1. α-cristobalite SiO2(101) with 4.9 single silanols per nm², band of the wag of CH2 bonded to C and Si (one mode per cell) at the reacting site after the step O-H* + Si(nPr)Cl3 → O-Si(nPr)Cl2* + HCl, 1.6 nm² cell: rev-vdW-DF2 (remark: such values missed their lab check in r2SCAN+rVV10; the product may have lower forms) vibrational frequency in the harmonic approximation 1188 1/cm
2. silicon-I, N interstitial complexed with C at a substitutional site, charge -1, Cs symmetry, local vibrational mode: the 4th highest of 5: r2SCAN vibrational frequency in the harmonic approximation 619 1/cm, harmonic frequency with ¹³C substituted for ¹²C at the defect C atom 600 1/cm, harmonic wavenumber for ²⁸Si → ³⁰Si substitution at a site 1.63 Å from the N atom of the defect 616 1/cm
3. β-Si3N4(0001) with 6.0 NH2/nm² and 6.0 NH/nm², band of the antisymmetric deformation of CH3 bonded to Si (4 modes per cell) at the reacting site after the step N-H* + SiMe3Cl → N-SiMe2Cl* + CH4, cell area 1.5 nm²: r2SCAN+rVV10 (remark: such values missed their lab check in r2SCAN+rVV10; the product may have lower forms) intensity-weighted harmonic frequency ΣI_iω_i/ΣI_i 1444 1/cm, ν̃_harm with H replaced by ²H 1042 1/cm